Computed values

rev-vdW-DF2 gives PF₃ adsorbed on Mo(110) with an N precoverage of 4.6 nm⁻² (slab cell with a surface area of 1.75 nm²) (remark: this method missed its lab check on clean surfaces; the search may have missed a lower arrangement of the layer; the clean surface's cell may differ in width) a change in adsorption energy relative to the clean surface (positive = weaker binding) of -0.05 eV. optB88-vdW//rev-vdW-DF2 predicts that the CH₃CH₂O adsorbate on the Ru(0001) slab with a pre-existing adlayer of 1.9 Cp rings/nm² (slab cell with a surface area of 1.59 nm²) (remark: the same calculation in rev-vdW-DF2 missed its lab check on clean surfaces; the clean surface's cell may differ in width) has a change in adsorption energy relative to the clean surface (positive = weaker binding) of 0.16 eV.